DFT results

YGaAlN₃ (Imm2, No. 44) was studied in DFT (PBE), where its conduction-band effective mass equals 0.18 m_e.

Within MACE-MPA-0 (machine-learned potential), NbNiAl2 (I4/mmm) (remark: doubtful: it relaxed to a cell whose proportions differ from the given one's by over 8%; without LO-TO splitting) is found to have a highest-frequency Γ mode without LO–TO splitting of 311 1/cm.

Pb₂TiSnO₆ (P4/mmm, No. 123) was studied in SevenNet-l3i5 (machine-learned potential), where its formation energy from the elements equals -1.82 eV/atom.

W₄Se₃Te₅ (P3m1, No. 156) (under biaxial strain of -0.8% in the (0001) plane) was studied in DFT (LDA), where its computed minimum direct energy gap equals 0.982 eV.

Within DFT (r2SCAN), PbZrO₂Se (P4/mmm, No. 123) is found to have a harmonic average of the effective mass of holes over crystal directions of 0.184 m_e.

SnSi₄C₅ (P3m1, No. 156) (-2% [1-100] uniaxial strain) was studied in hybrid DFT (HSE06), where its computed band gap equals 1.23 eV.

Within DFT (PBEsol), Ti₉Nb (P-6m2, No. 187) is found to have a DOS within ~0.2 eV of EF of 1.242 states/eV per atom.

Within DFT (LDA), MgHgCl₄ (P-4m2, No. 115) (under 2 GPa pressure) is found to have an atomic volume of 21.5 Å³ per atom.

VWSi4 (C2/m) (+1% uniaxial strain along [010]) was studied in DFT (r2SCAN), where its lattice parameter a equals 8.382 angstrom, its b-axis lattice constant equals 3.208 angstrom, its unit cell dimension c equals 6.292 angstrom, its calculated density equals 7.351 g/cm3, its mean nearest-neighbour (NN) spacing equals 2.564 angstrom and its minimum first-shell distance around W equals 2.608 angstrom.

MgCd₂TeO₆ (Fm-3m, No. 225) was studied in SevenNet-l3i5 (machine-learned potential), where its formation energy from the elements equals -1.24 eV/atom.

LiZnFeF₆ (P-31c, No. 163) was studied in DFT (r2SCAN), where its largest local spin magnetic moment μ_spin equals 4.290 μ_B.

CaSnHf2O6 (Amm2) was studied in SevenNet-l3i5 (machine-learned potential), where its atomic volume equals 14.0 Å³ per atom.

MoPb2 (P6222) was studied in DFT (PBE), where its atomic volume equals 22.7 Å³ per atom.

inverse spinel triiron tetraoxide was studied in DFT (PBE) (remark: not the ground state), where its DOS within ~0.4 eV of EF equals 0.967 states/eV per atom, its spin polarization around the Fermi energy equals -31.32 % and its largest local spin magnetic moment μ_spin equals 3.877 μ_B. Experiment gives it an ordered moment of 3.6 μB (single crystal, for Fe, 298 K, B (octahedral) site, possibly 1.2% Ti, room temperature uncertain).

Mg₃Zn₂Cd₃Se₈ (Pm, No. 6) (same cell size and shape as Mg₃Zn₂Cd₃S₈) was studied in DFT (LDA), where its conduction-band effective mass equals 0.10 m_e.

cubic perovskite yttrium monoaluminate (Pm-3m, No. 221) was studied in HSE06@PBE, where its computed band gap equals 4.71 eV.

Within DFT (PBE), cubic caesium hexafluoroaluminate (Fm-3m, No. 225) (+2% [111] uniaxial strain) is found to have a strain-induced change in total energy of -0.009 meV/atom and a σ (uniaxial, tension positive) of 0.098 GPa.

Within DFT (PBE), SnSi₃O₈ (P3, No. 143) (under 1.5 GPa pressure) is found to have a computed band gap of 3.72 eV.

BaC₈ (Fddd, No. 70) was studied in PET-OMAD-S (machine-learned potential), where its frequency of the lowest Γ-point optical mode (negative values denote imaginary frequencies) equals -214.6 1/cm.

Sr₂ZrSi₂O₈ (P4bm, No. 100) was studied in DFT (PBE), where its calculated density equals 3.856 g/cm3, its mean nearest-neighbour (NN) spacing equals 1.825 angstrom, its lattice parameter a equals 8.730 angstrom, its unit cell dimension c equals 5.093 angstrom and its avg. 1NN shell distance (Zr site) equals 1.851 angstrom.

Within DFT (LDA), Sn₂SSe (Pmn2₁, No. 31) is found to have a computed band gap of 0.54 eV.

Within DFT (PBE), Fe2Co3Ni3 (P-4m2) (-3% biaxial strain in the (001) plane) is found to have a perpendicular strain ε⊥ along the (001) normal of 3.594 %.

BaBi₂ (P6/mmm, No. 191) (same cell size and shape as BaSb₂) was studied in DFT (LDA) (remark: doubtful), where its average electron speed at the Fermi level equals 5.481 10⁵ m/s.

Within DFT (PBEsol), Sn6Ge2SSe5Te2 (Pm) is found to have a conduction-band effective mass of 0.20 m_e.